Simulation summary

A freestanding sheet of NbMoSe₄ (#51) (layer number N = 1) was studied in PBE+D3(BJ), where its electron work function equals 5.45 eV.
The (10-10) surface plane of Hf₂CH (#166) (4.7 Å thick) was studied in LDA, where its electron work function equals 3.72 eV.
A thin film exposing the (001) face of CoFe (~8 Å thick ({110} of the parent cubic lattice), outermost Fe replaced by Mn) was studied in r2SCAN, where its electron work function equals 4.59 eV.
The (110) surface of Ti2GaAl (Pmmm) (11.6 Å film) was studied in r2SCAN, where its electron work function equals 4.33 eV.
A (110) film of AuCu (about 10 Å thick) was studied in PBE, where its electron work function equals 4.77 eV.
Within PBE, the (11-20) surface plane of WC-type MoP (14.6 Å thick) is found to have an electron work function of 4.55 eV.
The (110) surface plane of LuScP₂ (#123) (8.2 Å thick) was studied in AM05, where its electron work function equals 3.83 eV.
The (010) surface of W3Ag (Cmmm) (6.6 Å film) was studied in PBEsol, where its electron work function equals 4.82 eV.
Within PBEsol, the (001) surface plane of AuGa (#62) (9.5 Å thick) is found to have an electron work function of 4.29 eV.
The (10-10) surface plane of alpha-NiS (14.9 Å thick) was studied in PBE, where its electron work function equals 5.37 eV.
The (001) surface plane of Ni (5.2 Å thick) was studied in PBEsol, where its electron work function equals 5.03 eV. In experiments on it, the work function is 5.22 eV ((001) face).
The (10-10) surface plane of TaNb₂N₃ (#155) (8.8 Å thick) was studied in PBEsol, where its electron work function equals 4.20 eV.
The (0001) surface plane of TaMo₄ (#166) (13.7 Å thick) was studied in SCAN, where its electron work function equals 4.01 eV.
Within r2SCAN, the (0001) surface of TaW3 (R-3m) (5.6 Å film) is found to have an electron work function of 4.06 eV.
The (11-20) surface plane of BaCaGa₄P₄ (#164) (5.9 Å thick) was studied in revPBE, where its electron work function equals 3.46 eV.
Within PBE, the (001) surface plane of ferrite (Fe) (5.7 Å thick) is found to have an electron work function of 3.96 eV. Experimentally, it has a work function of 4.68 eV (bcc, single crystal, (001) face).
A freestanding sheet of TiPS₃ (#148) (layer count 2) was studied in r2SCAN (remark: doubtful), where its electron work function equals 4.13 eV.
Within PBEsol, a thin film exposing the (001) face of In (thickness: approx. 9 Å) is found to have an electron work function of 4.05 eV.
A neutral Si-site vacancy in a sheet of Pb₃SiC₂ (cell size N_atoms = 24) was studied in PBEsol (remark: doubtful), where its electron work function equals 4.60 eV.
A freestanding sheet of GeSSe (#10) (layer count 3) was studied in PBE+D3, where its electron work function equals 5.51 eV.
Within PBEsol, the (100) surface plane of WMoSi₄ (#12) (3.9 Å thick) is found to have an electron work function of 4.52 eV.
The (010) surface plane of IrNiSi₂ (#26) (17.9 Å thick) was studied in PBE, where its electron work function equals 4.67 eV.
Within PBEsol, the (010) surface plane of Ir₃Rh (#12) (4.1 Å thick) is found to have an electron work function of 4.86 eV.
Within PBE, the (100) surface of Y2AlSi2 (Immm) (6.1 Å film) is found to have an electron work function of 3.61 eV.